Computed values

Within r²SCAN, Ni8ZnSn2 (Immm) is found to have a net moment of 0.2 μB per atom.

Within r²SCAN, La2Pt3In4 (Pnma, No. 62) is found to have an electrons per atom (filled shells, La 5d) of 2.0, a band centre from the Fermi level (filled shells, La 5d) of -2.73 eV, an electrons per atom (filled shells, La 4f) of 0.2, a band centre from the Fermi level (filled shells, La 4f) of -2.00 eV, an electrons per atom (filled shells, Pt 5d) of 9.0 and a band centre from the Fermi level (filled shells, Pt 5d) of -3.30 eV.

Within r²SCAN, BaAu3Al4 (P4/mmm, No. 123) is found to have a states at the Fermi level per eV per atom of its element (Ba 5d) of 0.56, a states at the Fermi level per eV per atom of its element (Au 5d) of 0.079 and a states at the Fermi level per eV per atom of its element (Al 3p) of 0.38.

Within r²SCAN, the 193Ir nuclear gamma resonance (NGR) spectrum of MgIr2Ga (P4/mmm, No. 123) is found to have an isomer shift against Ir metal (Ir) of -0.79 mm/s.

Within r²SCAN, ZrPd3Au2 (Cmmm, No. 65) is found to have a states at Fermi level with spin-orbit coupling of 0.33 per eV per atom.

Rh6Ga2B (Fm-3m, No. 225) was studied in r²SCAN (remark: metallic, and in good metals electrons carry most of the heat), where its bulk over shear modulus equals 2.63, its longitudinal sound speed equals 5.72 km/s, its transverse sound speed equals 2.87 km/s, its mean sound speed equals 3.22 km/s, its Debye temperature equals 405 K and its minimum lattice thermal conductivity equals 1.1 W/(m K).

Within r²SCAN, LiBaPuS3 (Cmcm, No. 63) is found to have an energy of formation of -2.1 eV per atom.

Rb3MoF8 (Cmc21) was studied in r2SCAN+U, where its electron density of states mass equals 22 m_e, its effective density of conduction states at 300 K equals 2.6e+21 per cm³, its distance to the next conduction band of its spin equals 0.00 eV, its distance to the conduction bottom of the other spin equals 0.64 eV, its hole mass equals 46 m_e and its hole density of states mass equals 11 m_e.